| Compound | Space group | Case | Functional | Remark | Result |
|---|---|---|---|---|---|
| Sc3CoAg2 | No. 65 | (010) face, 20.5 Å slab | r2SCAN | - | work function 3.43 eV |
| Hf8Al2C3N3 | P-3m1 | neutral N vacancy (site 1 of 2), 48-atom cell | r2SCAN | - | average outward relaxation of the first-neighbor shell around the defect 0.023 angstrom; greatest distance moved by any host atom 0.046 angstrom |
| Co2Pt | No. 62 | neutral Pt monovacancy, supercell size: 24 atoms | r2SCAN | - | DOS near EF (about ±0.4 eV) 0.814 states/eV per atom; spin polarisation of the electronic states near the Fermi level -69.11 %; total magnetic moment per cell 34.05 μB; largest single-site spin moment (m_max) 2.159 μB |
| Ba3SrMg4 | No. 123 | neutral Ba monovacancy (14-fold site), pure-element reservoirs, 32-atom supercell | TM | doubtful: it includes the strain energy of another functional's geometry | formation enthalpy 1.95 eV |
| In3Au4Sb3Bi2 | Cm | Pb substituting for Bi (next to 4 Au and 6 Sb), 1 in 6 | SOGGA11 | - | DOS near EF (about ±0.4 eV) 0.363 states/eV per atom |
| Nb2W3Mo2 | No. 166 | neutral antisite Mo on the Nb sublattice, pure-element reservoirs, 28-atom supercell | r2SCAN | - | formation enthalpy 0.24 eV |
| CuMn2Ge2 | No. 13 | Ga atom occupying a Ge lattice site (6-fold site), substitution level 1/12 | PBEsol | - | DOS near EF (about ±0.4 eV) 0.587 states/eV per atom; spin polarisation of the electronic states near the Fermi level -6.37 %; total magnetic moment per cell 20.2 μB; largest single-site spin moment (m_max) 1.879 μB |
| Ag5Se2S | Imm2 | (100) surface, 8.8 Å film | PBEsol | - | average nearest-neighbor distance ⟨dNN⟩ 2.498 angstrom; height difference between the highest and lowest nuclei in the film 7.540 angstrom; shortest interatomic contact 2.438 angstrom |
| Y3GeTe2 | No. 12 | P atom occupying a Te lattice site (site 1 of 3), substitution level 1/12 | LDA | doubtful: it includes the strain energy of another functional's geometry | substitutional energy -0.51 eV |
| GaAlP2 | C2/m | (100) surface, 6.4 Å film | LDA | doubtful: it includes the strain energy of another functional's geometry | specific surface energy 0.97 J m-2 |
| Ba5RhAu2 | No. 55 | - | PET-OMAD-S (machine-learned potential) | - | lowest optical phonon frequency at Γ (imaginary shown as negative) 18.60 1/cm |
| Sr4Ag | No. 43 | (010) face, 3.8 Å slab | HSE06 | - | DOS near EF (about ±0.2 eV) 1.207 states/eV per atom |
| Y2Rh2Zn | No. 71 | - | HSE06 | - | calculated bandgap 0.00 eV |
| Cs4Co2SeS3F2 | No. 8 | - | PBEsol | - | compression modulus 55 GPa |
| Ba2La4Sb3O2 | I4/mmm | (101) surface, 4.8 Å film | r2SCAN | - | DOS near EF (about ±0.2 eV) 1.050 states/eV per atom |
| Ti4AuC2As | No. 187 | neutral antisite As on the Au sublattice, pure-element reservoirs, 32-atom supercell | r2SCAN | - | formation enthalpy -0.72 eV |